Calculated properties

[HSE06@PBE] Sn2SSe [No. 38], ultrathin sheet, 4 layers (remark: doubtful): calculated direct gap Eg,dir = 0.888 eV
[vdW-DF] NbS2 [No. 164], ultrathin sheet, 2 layers: cleavage energy Ecl = 0.38 J/m2
[PBE] RhCo2 [Immm] (remark: without LO-TO splitting): ω_max(Γ) = 224 cm-1
[PBEsol] MgZnO2 [No. 156], In(Zn), 1 in 9: substitution energy E_sub = 1.06 eV
[PBE] GaAlAsSb [P3m1], (11-20) surface, 6.3 Å film: conduction band minimum below the vacuum level = 4.48 eV
[LDA] YSc3O6 [No. 146], Y(Sc)^{0} (site 3 of 3), 40-atom cell, from the pure elements (remark: doubtful: it includes the strain energy of another functional's geometry): E_form = 0.30 eV
[HSE06] MoSeTe [P63mc], sheet, 3 layers (remark: doubtful: the run may have ended in a false, metastable or unconverged electronic or spin state): calculated direct gap Eg,dir = 0.527 eV
[r2SCAN] Al6SiGe [No. 187]: density of states within about 0.4 eV of the Fermi energy = 0.417 states/eV per atom